Gallium at the cadmium position (Ga_Cd) (3-fold site) in rhombohedral KCd4P3 (No. 166) (1 out of 16) was studied in PBEsol (remark: doubtful), where its substitution energy equals 0.2 eV.

Within r2SCAN, monoclinic In3GaPSb3 (010) (No. 8) (thickness t = 11.1 Å) is found to have an ionization energy of 4.9 eV.

Within optB86b-vdW, bismuth at the selenium position (Bi_Se) (site 2 of 4) in a sheet of WMo2Se4Te2 (1 out of 12) is found to have a computed widest gap near the Fermi level of 0.984 eV and a computed gap between filled and empty levels of 0.076 eV.

Within LDA, monoclinic CuAg3Sb4S8 (No. 6) is found to have a mean electron effective mass of 0.35 m_e.

A (010) slab of orthorhombic strontium zincate (SrZnO2) (No. 33) (thickness t = 10.8 Å) was studied in r2SCAN, where its electron affinity equals 1.7 eV.

tetragonal Y2Pd5Ge2 (No. 123) was studied in MACE-MPA-0 (machine-learned potential), where its bulk modulus equals 114 GPa.

Within SevenNet-l3i5 (machine-learned potential), carbon at the oxygen position (C_O) in cubic Ca6In2O (No. 225) (1 out of 4) is found to have a substitution energy of 6.1 eV.

The (010) surface of Mg8Ag2In (Imm2) (14.2 Å film) was studied in r2SCAN+D3(BJ), where its surface energy equals 1.0 J/m2.

Al substituting for Mo in CrV2MoO6 (R3) (1 in 4) was studied in HSE06 (remark: not the ground state; doubtful), where its computed widest gap near the Fermi level equals 2.098 eV, its computed gap between filled and empty levels equals 2.098 eV, its net spin moment of the cell equals 19 μB and its largest spin moment on one atom equals 2.818 μB.

Within r2SCAN, chlorine at the arsenic position (Cl_As) in zincblende aluminium arsenide (1 out of 27) (remark: doubtful) is found to have a substitution energy of 2.3 eV.

Within DD-r2SCANH, a neutral arsenic vacancy (V_As) (site 5 of 5) in monoclinic Ga4Al3P2As5 (No. 8) (42-atom supercell) (remark: doubtful) is found to have a computed widest gap near the Fermi level of 0.898 eV.

Within HSE12s, a (001) surface slab of ScVSb (roughly 13 angstroms thick, using the ordered phase's crystallographic axes) is found to have a density of states within about 0.2 eV of the Fermi level of 0.479 states/eV per atom.